Simulation summary

Calculations on perovskite-type BInSc3 with DFT-r2SCAN yield a ΔEf of -0.49 eV per atom. With optB86b-vdW, we obtain for Bi2Sn2Te5 in P-3m1, trigonal a ρ of 7.12 g/cc and a decomposition energy (negative if stable) of 9 meV/atom. Calculations on Cu2RbS2 in Pnnm, orthorhombic with r²SCAN, for the best-conducting or the mean polarisation yield an energy of the first plasmon for the polarisation of highest conductivity or averaged over polarisations of 1.99 eV. Calculations on monazite-type AsLaO4 in P21/c, monoclinic with DFT-HSE06 yield a computed Eg (direct) of 6.47 eV.